Calculated properties

Crystal  Space group  Theory  Volume [Å³ per atom]
Y3ZnAl3Si2  P-62m  r2SCAN  19.5
La$_{6}$GaSb$_{2}$  P$\bar{6}$2m, no. 189  r2SCAN+rVV10  32.9
TiPd$_{8}$Sb$_{2}$  C2/m, no. 12  r2SCAN  16.3
FeNiPd  I4mm, no. 107  r2SCAN  12.6